Mo(110) surface with a 1/2 ML (2×1) oxygen overlayer in threefold sites, surface Mo atom (bonded to O and 10 Mo, and to O of the adsorbate; 1.1 Å below the adsorbate-free surface's top heavy atom) beside intact adsorbed H2O2, coverage 0.89 per nm² by RPBE ΔSCF on r2SCAN+rVV10 geometries (remark: at best metastable, as a reacted form is lower) -> molybdenum 3d5/2 electron binding energy below the Fermi level after calibration against a single experimental peak 228.04 eV, Mo 3d5/2 chemical shift referenced to the substrate's own Mo 3d5/2 line 0.14 eV